DFT results

* Sr4Zr3PbO12 (P-1): HSE06 (remark: doubtful: it includes the strain energy of another functional's geometry) enthalpy of mixing ΔH_mix from the Pnma end members SrZrO₃ and SrPbO₃ 0.244 meV per atom
* Pb₃ZrSr₄O₁₂ (P1̄): HSE06 (remark: doubtful: it includes the strain energy of another functional's geometry) enthalpy of mixing ΔH_mix from the Pnma end members SrZrO₃ and SrPbO₃ 0.212 meV per atom
* PbZrSr₂O₆ (P2₁/c): HSE06 (remark: doubtful: it includes the strain energy of another functional's geometry) enthalpy of mixing ΔH_mix from the Pnma end members SrZrO₃ and SrPbO₃ -0.394 meV per atom